Simulation summary

When the a-ZrO₂–largely disordered Pb interface, with 2 O/nm² at the interface is calculated with r²SCAN with HSE06 band edges (remark: a learned potential made the glass; doubtful), the hole barrier is 3.43 eV.
When an a-SiO₂/largely crystalline HfO₂ stack with a dipole layer of 75% Ac/25% Pm oxide is calculated with r²SCAN with HSE06's opening (remark: a learned potential made the glass; 4f levels left out), the computed slab gap is 4.819 eV.
We ran r²SCAN with HSE06 band edges on crystalline MoSc on amorphous ZrO2 (remark: a learned potential made the glass; doubtful) and found that its hole barrier is 4.27 eV.
When cubic PtAl(100)/tetragonal AgInS₂(110) is calculated with r²SCAN+rVV10 with HSE06 band edges (remark: this method failed a lab check: a barrier's change between two metals on one substrate), the electron barrier is 0.32 eV and the hole barrier is 1.14 eV.
When P63/mcm Hf5Al3N(10-10) on Fm-3m NdS(100) is calculated with r²SCAN+rVV10, the work of separation is 1.48 J/m², the shortest distance across is 2.76 Å and the contact potential is 2.26 eV.
We ran r²SCAN on the a-HfO₂–crystalline Mo₃ZrN₄ interface, with 7 O/nm² at the interface (remark: a learned potential made the glass) and found that its work function of the parted electrode is 5.024 eV.
We ran r²SCAN+rVV10 with HSE06 band edges on Fm-3m GeTe(111) on P63/mmc InSe(0001) and found that its valence offset (film less substrate) is 1.27 eV and its conduction offset (film less substrate) is 0.43 eV.
We ran r²SCAN+rVV10 with dielectric-dependent hybrid r²SCAN band edges on a film of chalcopyrite CuInTe₂(103) on chalcopyrite AgGaTe₂(103), lattice match 2 (remark: not checked against measurements) and found that its valence offset (film less substrate) is 0.30 eV and its conduction offset (film less substrate) is -0.07 eV.
We ran r²SCAN+rVV10 on P213 CoSi(110) on F-43m InP(110) and found that its shortest distance across is 2.21 Å and its interface dipole is 0.49 eV.
We ran r²SCAN+rVV10 with HSE06 band edges on a film of trigonal Si₃N₄(101̄0) on orthorhombic AlInN₂(100) [wurtzite (11-20)] and found that its valence offset (film less substrate) is -0.15 eV and its conduction offset (film less substrate) is 3.48 eV.
We ran r²SCAN+rVV10 on cubic RbCl(100) covered by tetragonal BaTe₂(112) and found that its work of separation is 0.30 J/m², its shortest distance across is 3.37 Å and its interface dipole is 0.99 eV.
We ran r²SCAN+rVV10 on R-3m Bi2Se3(0001) on Fdd2 Ag2O3(110) and found that its work of separation is 1.16 J/m², its shortest distance across is 1.72 Å and its interface dipole is -1.41 eV.
When Si→C substitution at the NiSi(010)/Si(001) junction interface (1.69×10¹⁴ per cm²) is calculated with HSE (remark: another sort of site lies lower; an idealized interface; the same calculation in r2SCAN failed its lab check), the segregation energy (from the interior of Si) is -0.82 eV, the segregation energy (from the interior of NiSi) is -2.89 eV, the partition energy (inside NiSi less inside Si) is 2.07 eV and the shift of the electron barrier (doped less clean) is 0.01 eV.
We ran r²SCAN+rVV10 with HSE06 band edges on a film of hexagonal InN(101̄0) on orthorhombic GeS(100) and found that its valence offset (film less substrate) is -0.92 eV and its conduction offset (film less substrate) is -1.92 eV.
We ran r²SCAN+rVV10 on I4/mcm Ba3TiS5(001) on Fm-3m PbSe(100) and found that its work of separation is 0.62 J/m², its shortest distance across is 2.62 Å and its interface dipole is -1.85 eV.
We ran r²SCAN on Te in place of Ge or Si at the interface of C49-TiSi2(010) on Si0.5Ge0.5(001) (0.81×10¹⁴ per cm²) (remark: an idealized interface; this method failed its lab check) and found that its segregation energy (from the interior of Si0.5Ge0.5) is -2.50 eV, its segregation energy (from the interior of C49-TiSi2) is -2.58 eV and its shift of the electron barrier (doped less clean) is 0.02 eV.
When a film of hexagonal InGaO₃(0001) on trigonal MgAl₂C₂(0001) is calculated with r²SCAN+rVV10 with HSE06 band edges, the valence offset (film less substrate) is -3.69 eV and the conduction offset (film less substrate) is -2.92 eV.
We ran r²SCAN+rVV10 with HSE06 band edges on SbI3 on BiOBr and found that its electron barrier from the lower sheet into the upper is 0.820 eV.
We ran r²SCAN+rVV10 with HSE06 band edges on orthorhombic Mo₂C(010)/C54 RuAl₂(001) (remark: this method failed a lab check: a barrier's change between two metals on one substrate) and found that its electron barrier is 0.70 eV and its hole barrier is -0.11 eV.
When pyroxene-type BiGaO₃(100) covered by D8m W₅Si₃(100) is calculated with r²SCAN+rVV10 (remark: this method failed a lab check: work of separation), the work of separation is 1.90 J/m².
We ran r²SCAN+rVV10 on L12 NbRh₃(111) covered by fluorite-type DyH₂(111) and found that its work of separation is 2.87 J/m², its shortest distance across is 1.72 Å and its contact potential is -2.00 eV.
We ran r²SCAN+rVV10 with HSE06 band edges on P63mc GaN(10-10) on R-3m Sr3P2O8(0001) and found that its valence offset (film less substrate) is 2.73 eV and its conduction offset (film less substrate) is -1.61 eV.
When hexagonal Ru(0001) covered by TiO₂(101) [P4₂/mnm] is calculated with r²SCAN+rVV10 (remark: this method missed its lab check), the static permittivity of the film's bulk crystal along the normal is 476 and the electronic permittivity of the film's bulk crystal along the normal is 7.46.
When the Pt₃Zn/GaN(0001) metal-semiconductor junction is calculated with r²SCAN with HSE06 band edges (remark: this method failed its lab check), the electron barrier is 1.46 eV and the hole barrier is 1.69 eV.